HfF4 bound to hydroxylated α-Al2O3(0001), areal density of bridging OH 15.3/nm², adsorbed without dissociation, 0.73/nm² | r²SCAN+rVV10 | total Bader charge summed over the adsorbate atoms, net of nuclear charge -0.15 e | adsorption-induced change in vacuum level, ΔE_vac 1.99 eV
BN (boron nitride) in F-43m, point defect Co_i, at the global minimum of its migration energy profile | DFT (PBEsol) (remark: a rival form or path lies close; not checked against measurements) | lowest eigenvalue of the elastic dipole tensor in charge state 0 (positive for lattice expansion) 17.3 eV | median of the three elastic dipole tensor eigenvalues for the defect with charge 0 (positive when the crystal tends to expand) 48.8 eV | elastic dipole tensor, max. principal value (q = 0, > 0 for expansion) 48.8 eV
gas-phase dissociative electron attachment e⁻ + BCl2(OiPr) → BCl(OiPr) + Cl⁻ | CCSD(T)//ωB97X-D3(BJ) (remark: not checked against measurements) | minimum energy thermochemically required for the reaction at 0 K 1.60 eV
HfSi in Pnma, interstitial O | r²SCAN + defect scattering theory (remark: not checked against measurements; only the initial slope, as a whole at.% may add far less; spin-orbit coupling would change it) | direction-averaged residual resistivity per atomic percent in the dilute limit 32.6 μΩ cm per at.% | specific residual resistivity along the a axis (dilute limit) 34.0 μΩ cm per at.% | specific residual resistivity along the b axis (dilute limit) 28.7 μΩ cm per at.% | dilute-limit defect resistivity per at.% for current along c 35.1 μΩ cm per at.%
hydroxylated monoclinic HfO2(-111) surface (2.3 terminal OH/nm², 2.3 bridging OH/nm²), Ru atom (bonded to 10 C) of intact adsorbed (2,4-dimethylpentadienyl)(ethylcyclopentadienyl)ruthenium, at a coverage of 0.76/nm² | r²SCAN ΔSCF on r²SCAN+rVV10 geometries (remark: not checked against measurements; less sure for a transition metal in a compound) | core-level Ru 3d5/2 binding-energy shift (relative to Ru bonded to 10 C in gaseous Ru(EtCp)(dmpd)) 0.01 eV | initial-state part of the Ru 3d5/2 shift (relative to Ru bonded to 10 C in gaseous Ru(EtCp)(dmpd)) 0.86 eV | final-state (screening) part of the Ru 3d5/2 shift (relative to Ru bonded to 10 C in gaseous Ru(EtCp)(dmpd)) -0.85 eV
w-CoO(0001) with a bridging OH density of 5.7 × 10¹⁴ cm⁻² (Co native oxide model), reaction HfCl4 → HfCl3* + Cl* at a full inhibitor layer of butanethiol (bound by BuSH + OH* → C4H9S* + H2O; 5.7 per nm²), cell footprint 1.40 nm² | HSE06-D3(BJ)//r²SCAN+rVV10 (remark: not checked against measurements; a structure isn't fully relaxed; from a constrained structure, not a true saddle) | apparent activation energy relative to the separated reactants 2.68 eV | ΔE‡ (from the adsorbed state) 3.05 eV | ETS(inhibited) − ETS(uninhibited), each at its best site 5.65 eV
gaseous Mo(O)HCl, name: chlorohydridooxomolybdenum | ωB97M-V//ωB97X-D3(BJ) | ground-state spin multiplicity (2S + 1) 3
a 2-atom Bi cluster on Si(111), with one H on each top Si atom, unreacted with the surface | r²SCAN+rVV10 (remark: this method missed its lab check) | energy of the heaped or upright form less the flat-lying form 0.05 eV
pseudomorphic Co/Pt(110), 1 ML | r²SCAN+rVV10 (remark: the slab's magnetism may be an artefact) | electron work function 4.40 eV | shortest bond from the contact layer to a substrate Pt atom 2.50 Å | Bader charge per atom in the first layer 0.56 e | magnitude of the Hirshfeld spin moment per top-layer atom 2.30 μ_B | d-band center of the top layer relative to the Fermi level -1.77 eV
bare Ru(0001), (cyclopentadienyl)tris(dimethylamido)hafnium adsorbed on a full inhibitor layer of pyridine (bound by pyridine → pyridine*; 2.5 per nm²), 1.57 nm² cell | transition-state theory on rev-vdW-DF2//r²SCAN+rVV10 (remark: not checked against measurements; with estimated vibrations) | Arrhenius Ea for molecular desorption at 250 °C 0.70 eV | lg(k_des/s⁻¹), molecular desorption, T = 150 °C 10.8 | lg(k_des/s⁻¹), molecular desorption, T = 250 °C 12.4
wurtzite Al0.75Sc0.25N with 8.33% Y on the cation sublattice, (0001) film, biaxial strain ε = -3%, one quasi-random cation arrangement in an Al32Sc12Y4N48 cell | DFT (PBEsol) (remark: not checked against measurements) | lattice parameter a 3.191 Å | unit-cell edge c 5.189 Å
ferroelectric LiTaO3 in R3c, Mg on Li's site | DD-RSH-CAM (remark: this method missed its lab check) | charge-state transition level (0/1+) referenced to the VBM 6.17 eV | charge-state transition level (0/1+) under the CBM 0.45 eV